Calculated properties

At the DFT (r2SCAN) level, Ga3NbSc4 (I4/mcm) shows a Ga 4p orbital occupancy per atom of 2.7 and an occupied Ga 4p band centre relative to E_F of -2.00 eV. At the r2SCAN+rVV10 level, MgAcGeCl (R-3m) shows a shortest Mg–Ge bond length of 2.76 Å and a shortest Ac–Cl bond length of 3.06 Å.